DFT results

formula, space group, case, functional, remark, result
BaCu2TiS4, #23, under an applied pressure of 1.5 GPa, r²SCAN, -, atomic volume 22.2 Å3/atom
InIrLi2, I4/mmm, -, PBEsol, -, formation energy -0.17 eV per atom
C12H24MnN6O2S4, #14, -, rVV10, -, softest optical mode frequency at q = 0 (negative if unstable) 40.74 cm-1
Cs2PbF2Cl4, #139, -, PBEsol+D3, doubtful, direction-averaged hole mass m_h (harmonic mean) 1.232 m_e
Mg2CuFeO3Se, P4/nmm, -, PET-OMat-S (machine-learned potential), without LO-TO splitting, ω_max(Γ) 723 cm-1
Au2HgGeS3Se, #8, -, HSE06, doubtful: it relaxed to a cell whose proportions differ from the given one's by over 8%, formation energy -0.16 eV per atom
Sc2NiVO6, #146, -, r2SCAN+rVV10, -, atomic volume 10.5 Å3/atom
Y6Co4AgAu, #139, -, r²SCAN, doubtful, formation energy -0.31 eV per atom
PbFe2Cl6, #162, -, PBEsol, -, net spin moment 0.89 Bohr magnetons per atom
CdSiCl6, #148, -, DD-r2SCANH, -, calculated band gap 4.68 eV
Li2HgSiSSe3, Cm, -, HSE06, -, calculated lowest direct bandgap 2.468 eV; median optical transition energy E_med 6.689 eV
Ca2MgPt4Ge3, #115, -, MS-B86bl, -, atomic volume 19.0 Å3/atom
Zn2In2GaGe, #1, -, HSE06, -, DOS within ~0.4 eV of E_F 0.302 states/eV per atom
C18H12N4, #2, -, HSE06+D3, -, electron effective mass m* 1.61 m_e
Y3PS2, C2/m, Immm order, r²SCAN, -, length of lattice vector a 6.823 Å; unit-cell edge length b 11.87 Å; c 3.945 Å; mass density 4.610 g/cc; average nearest-neighbor distance 2.766 Å
TaZrW2C4, #10, -, PET-OMAD-S (machine-learned potential), -, formation energy -0.38 eV per atom
TeSe, #1, -, PBEsol, -, K_0 36 GPa
YCuSi, #129, under an applied pressure of 1.5 GPa, optB88-vdW, -, DOS within ~0.2 eV of E_F 0.357 states/eV per atom
Rb3ScF6, Fm-3m, -, HSE06+BSE, -, binding energy E_b of the lowest-energy direct exciton 2.384 eV; lowest bright exciton energy 6.085 eV; onset energy of strong light absorption (abs. coeff. 10/μm) 6.551 eV; reflectivity at 589 nm 3.971 %; refractive index at 589 nm 1.498
La3CuSnSe7, #173, -, r²SCAN, -, calculated lowest direct bandgap 1.634 eV
SnSi4, I-4m2, -1% biaxial strain in the (001) plane, PET-MAD-S 1.6 (machine-learned potential), -, strain energy E_s 1.828 meV atom⁻¹; ⟨σ_∥⟩ (tension positive) -1.283 GPa
NaLi2Rh3O6, #148, -, MACE-MPA-0+D3(BJ) (machine-learned potential), -, atomic volume 10.4 Å3/atom
Rb2VF4, #139, ↑↑↓, PBEsol, -, largest local magnetic moment (spin contribution) 2.630 μB; total energy difference ΔE relative to the FM-initialised state -36.10 meV per V atom
Ti5Pt3Ni2Ge5, #5, under an applied pressure of 5 GPa, PET-OMat-S+D3(BJ) (machine-learned potential), -, atomic volume 15.8 Å3/atom